At the RPBE level, the (001) surface of Zr2AgH3 in P4/nmm (remark: on (001), nearest to Zr) shows a RPBE activation energy for N2* dissociation of 2.08 eV and a DFT-RPBE energy of side-by-side N2 dissociation products of -1.23 eV.
At the RPBE level, the (210) surface of TiCoP in Pnma (remark: on (210), next to Co and Ti) shows a RPBE activation energy for N2* dissociation of 2.19 eV, a RPBE activation energy for N2 dissociation from the gas phase of 1.79 eV, a DFT-RPBE energy of side-by-side N2 dissociation products of 1.63 eV and a transition-state energy E_TS for dissociative adsorption of N2 with the RPBE functional of 1.79 eV.